Calculated properties

r2SCAN meta-GGA run on Cs₂Np₂F₁₁ (space group Cm) finished: atomic volume = 19.1 Å³ per atom
PBE0 run on thallium hexafluoroantimonate (space group R3̄) finished: atomic volume = 18.0 Å³ per atom
r²SCAN+rVV10 run on VPSe3 (space group C2/m) finished: atomic volume = 22.5 Å³ per atom
r²SCAN+rVV10 run on Cs₃AgAu₂Sb₂ (space group C2/m) finished: atomic volume = 35.9 Å³ per atom
r2SCAN meta-GGA run on Zr₂Mn₃Co₃Ir₂ (space group I4̄) finished: atomic volume = 14.6 Å³ per atom
r²SCAN+rVV10 run on MgMnSe₂ (space group Pna2₁) finished: atomic volume = 25.4 Å³ per atom
r²SCAN+rVV10 run on Th₂GeTe₂ (space group R3̄m) finished: atomic volume = 34.6 Å³ per atom
r²SCAN+U run on RbCo₂O₄ (space group Cc) finished: atomic volume = 16.7 Å³ per atom